Calculated properties

KGaH₂ (Pnma, orthorhombic) by r2SCAN meta-GGA → b-axis electron effective mass 0.11 m_e, a-axis electron effective mass 0.79 m_e, electron effective mass m_e* along the c direction 1.9 m_e